Calculated properties

| compound | symmetry | system | functional | result |
|---|---|---|---|---|
| (101)-oriented tetragonal ZnCr4V5 surface | No. 123 | d_slab = 8.6 Å | HSE12s | density of states within about 0.2 eV of the Fermi level 0.541 states/eV per atom |
| (101)-oriented tetragonal Ni4Rh5 surface | No. 139 | d_slab = 13.2 Å | HSE06 | density of states within about 0.2 eV of the Fermi level 0.385 states/eV per atom; spin polarisation near the Fermi level -37.54 %; largest spin moment on one atom 1.255 μB |
| Ca2YGa6 | - | (10-10) film, about 13 Å thick ({11-20} on the underlying hexagonal axes), with Sr for the outermost Ca | HSE06 | density of states within about 0.2 eV of the Fermi level 0.399 states/eV per atom |
| AgHfSc | - | slab model of the (001) surface, ~12 Å thick ({001} of the parent tetragonal lattice), outermost Sc replaced by Y | SOGGA | density of states within about 0.2 eV of the Fermi level 1.384 states/eV per atom |